Formula, System, Method, Remark, Result
"methylated amorphous SiO2 (a model of SiOCH), with 2.8 Si-CH3 and 1.4 OH per nm²", "reaction [C4H12NSi]* + Ru(dmbd)(CO)3 → [C4H12NSi]Ru(dmbd)(CO)2* + CO (Ru(dmbd)(CO)3 = tricarbonyl(2,3-dimethylbutadiene)ruthenium) at a full inhibitor layer of bis(dimethylamino)dimethylsilane (bound by SiMe2(NMe2)2 + H* → SiC4H12N* + C2H7N; 0.7 per nm²), 1.45 nm² cell", optB88-vdW//r2SCAN+rVV10, not checked against measurements; one patch of a glass that a learned potential made; the slab may have a lower form, "reaction energy from the separated reactants to the adsorbed products 0.43 eV; reaction energy including product desorption, relative to the separated reactants 0.74 eV"
"amorphous mixed oxide of indium, gallium and zinc in the atomic proportions 4:2:3", "O atom (bonded to 3 In and 1 Zn; 3.01 Å from the defect) at an O vacancy (charge 0; the missing O was bonded to 2 In and 1 Ga; nearest metals Ga at 1.4 Å, In at 1.8 Å, In at 2.3 Å, Zn at 2.7 Å and Zn at 3.4 Å)", HSE06 on r2SCAN geometries, such values missed their lab check; a learned potential made the glass, C_Q (e²qQ/h) of ¹⁷O -2.29 MHz
hydroxylated m-ZrO2(-111) with 4.5 bridging OH/nm², "(cyclopentadienyl)tris(dimethylamido)hafnium adsorbed, 1.33 nm² surface unit cell", r2SCAN+rVV10, "not checked against measurements; a lower, reacted state exists; includes a rearrangement of the surface", E_ads of the molecule (negative = bound) -1.36 eV
splitting of CrO2(NH2)2⁺ in vacuum into neutral CrO2(NH2) and the NH2 cation, -, ωB97M-V//ωB97X-D3(BJ), "not checked against measurements; unsure, as CCSD(T) disagrees; the double hybrid and the other functionals disagree; spin-contaminated", dissociation energy (T = 0 K) 4.39 eV
SiCl adlayer on Si-terminated C54-TiSi2(111), 1.36 nm² surface supercell, rev-vdW-DF2, the surface itself rearranges, work function of the adsorbate-covered surface at 10.3 per nm² 5.51 eV; average net Bader charge on each adsorbate at 10.3 nm^-2 -0.13 e
gaseous SiCl(NMe2), name: chloro(dimethylamido)silicon, ωB97X-D3(BJ), -, charge on the Si atom from Hirshfeld population analysis (HPA) 0.22 e; charge on the Cl atom from Hirshfeld population analysis (HPA) -0.17 e; dimethylamido ligand charge (Hirshfeld) -0.05 e
"amorphous mixed oxide of indium, gallium and zinc in the atomic proportions 1:1:4", "O atom (bonded to 1 Ga and 2 Zn at 1.79 to 1.96 Å), quenched, defect-free, sample ID 4", LAK on r2SCAN geometries, such values missed their lab check; a learned potential made the glass, C_Q (e²qQ/h) of ¹⁷O 3.91 MHz
the reaction Rh(Me-amd)(CO)2(g) → Rh(s) + CH3NCCH2(g) + HCN(g) + 2 CO(g) + 3/2 H2(g), "Me-amd: N,N'-dimethylacetamidinate", CCSD(T) with measured sublimation enthalpies, -, reaction enthalpy ΔH at T = 298 K 3.34 eV
gas-phase dissociation PH(NHMe)2⁺ → PH(NHMe)⁺ + NHMe, -, ωB97M-V//ωB97X-D3(BJ), not checked against measurements, dissociation energy (T = 0 K) 2.37 eV
gaseous Sb(OMe)2⁻, anion of: dimethoxoantimony, ωB97M-V//ωB97X-D3(BJ), -, multiplicity of the electronic ground state 1
W guest atoms at the symmetric (20-21)[1-210] tilt boundary of hcp Ru, "substitutional solute on the Ru site, 1.39 atoms nm⁻²", LAK + Landauer transport, the same calculation in r2SCAN missed its lab check on pure metals' clean boundaries; may not be converged, "RA_doped − RA_clean 0.059 fΩ m²; areal resistance 0.525 fΩ m²; mean electron reflection probability 44.1 %; area-normalised Landauer conductance, G/A 0.8407 ×10¹⁵ S/m²"
non-crystalline HfO2 with 6.7 surface OH groups per square nanometer, "reaction ZrCp(NMe2)3 → Zr(C5H5)(NMe2)2* + NMe2* (ZrCp(NMe2)3 = (cyclopentadienyl)tris(dimethylamido)zirconium), supercell area 1.19 nm², p_gas = 10 Pa", transition-state theory on r2SCAN+rVV10, this method missed its lab check on sticking probabilities; a lower path may exist; includes a rearrangement of the surface; one patch of a glass that a learned potential made; the saddle may be that of another motion; with estimated vibrations, log10 of the frequency factor for reaction of the adsorbed molecule in s⁻¹ at 250 °C 13.1; decadic logarithm of the rate coefficient in s⁻¹ for reaction out of the adsorbed state at 250 °C -1.5